Simulation summary

Task: estimate the HSE12s result for BaRhAl4Si2 in P4/mmm.
Answer: calculated bandgap 0.00 eV